First-principles data

Crystal & Space group & Theory & Result \\
\hline
intermetallic W$_{2}$Ir$_{9}$Pt & P4/mmm & r2SCAN & W 5d partial density of states at the Fermi level per eV per W atom 0.30; Ir 5d partial density of states at the Fermi level per eV per Ir atom 0.55; Pt 5d partial density of states at the Fermi level per eV per Pt atom 0.69 \\
yttrium gold silicide YAuSi$_{2}$ & Cmcm & r2SCAN & reflectance at a wavelength of 450 nm 54 %; reflectance at a wavelength of 550 nm 54 %; reflectance at a wavelength of 633 nm 53 %; reflectance at a wavelength of 650 nm 54 % \\